When zirconium-site manganese (MnZr) in TiZrBa2O6 (Fm-3m) is calculated with r²SCAN with HSE06 band edges (remark: further charges may be stable), the 300 K emission peak width (FWHM) for capture of a VBM hole by the -1 charge state is 0.67 eV.
We ran r²SCAN+rVV10 with HSE06 band edges on sulfur on the bismuth site (SBi) in BiTlS2 (R-3m) and found that its E(+/0) - E_VBM is 0.15 eV, its E_CBM - E(+/0) is 0.68 eV, its E(0/−) - E_VBM is 0.21 eV and its E_CBM - E(0/−) is 0.63 eV.
We ran r²SCAN+rVV10 on Bi3Zn2Ca2 (10-1) (C2/m) (top layer Zn, then CaBi2) and found that its surface energy γ is 0.56 J/m².
We ran DFT-HSE06 on a complex of an interstitial fluorine atom and hafnium-site silicon (F(i)–Si(Hf)) in monoclinic HfO2 (P2_1/c) (remark: some electrons of Si_Hf–F_i(-3) may be the host's own; Si_Hf–F_i can rearrange into a lower defect) and found that its E(−/3−) - E_VBM is 5.24 eV and its E_CBM - E(−/3−) is 0.45 eV.